First-principles data

Calculations on the transition state of the gas-phase ligand exchange Sn(CH3)4 + BH3 → SnH(CH3)3 + BH2CH3 (singlet path) with ωB97X-D3(BJ) yield a Sn-C distance (breaking bond) of 2.23 Å, a Sn-C Mayer bond order (breaking bond) of 0.70, a B-H distance (breaking bond) of 1.21 Å, a B-H Mayer bond order (breaking bond) of 0.85, a Sn-H distance (forming bond) of 2.38 Å and a Sn-H Mayer bond order (forming bond) of 0.10. Calculations on the TS of the ligand exchange SnH(CH3)3(g) + BH3(g) → SnH2(CH3)2(g) + BH2CH3(g) (on the singlet potential energy surface) with ωB97X-D3(BJ) yield a Sn-C distance (breaking bond) of 2.23 Å, a Sn-C Mayer bond order (breaking bond) of 0.69, a B-H distance (breaking bond) of 1.21 Å, a B-H Mayer bond order (breaking bond) of 0.84, a Sn-H distance (forming bond) of 2.34 Å and a Sn-H Mayer bond order (forming bond) of 0.11. Calculations on the transition state for the gas-phase protolysis reaction Sn(CH3)3(NH2) + NH3 → Sn(CH3)2(NH2)2 + CH4 (on the singlet potential energy surface) with ωB97X-D3(BJ) yield a Sn-C distance (breaking bond) of 2.63 Å, a Sn-C Mayer bond order (breaking bond) of 0.47, a H-N distance (breaking bond) of 1.19 Å, a H-N Mayer bond order (breaking bond) of 0.55, a Sn-N distance (forming bond) of 2.19 Å and a Sn-N Mayer bond order (forming bond) of 0.52. Calculations on the transition state for the gas-phase protolysis reaction Sn(CH3)Cl3 + HCl → SnCl4 + CH4 (on the singlet potential energy surface) with ωB97X-D3(BJ) yield a Sn-C distance (breaking bond) of 2.28 Å, a Sn-C Mayer bond order (breaking bond) of 0.69, a H-Cl distance (breaking bond) of 1.61 Å, a H-Cl Mayer bond order (breaking bond) of 0.43, a Sn-Cl distance (forming bond) of 2.63 Å and a Sn-Cl Mayer bond order (forming bond) of 0.54.